First-principles data

DFT-r2SCAN gives GaAu3Ag7 (space group #156) a bulk modulus of 102 GPa. DFT-r2SCAN predicts that VMo2Si6 (space group C222) has a bulk modulus of 204 GPa. DFT-r2SCAN predicts that Ga3K (space group #119) has a bulk modulus of 39 GPa. DFT-r2SCAN predicts that T2-phase Nb5GeB2 has a bulk modulus of 221 GPa. DFT-r2SCAN gives junitoite (CaZn2Si2O7·H2O) a bulk modulus of 101 GPa.